First-principles data

Formula, Symmetry, Method, Result
CoPt2, "Immm, No. 71", r2SCAN, magnetic moment per atom 0.92 μ_B/atom
TiVMo14, "Cmmm, No. 65", r2SCAN, DOS at E_F 0.51 per eV per atom